Simulation summary

According to GGA-PBEsol, Al₆As₂PSb₃ (Cm) has a volume of 25.6 Å³ per atom.